crystal & space group & functional & energy of mixing from AlGa3Te3Se and AlGa3S3Se in the P3m1 structure [meV/atom] \\
\hline
monoclinic AlGa₃Te₂SSe & Cm, No. 8 & rev-vdW-DF2 & 20.15 \\